Simulation summary

ordered Sn0.2Ge0.8Te (space group Cm, #8), +1% uniaxial strain along [100]
functional: PBE0@PBE
calculated direct band gap: 1.029 eV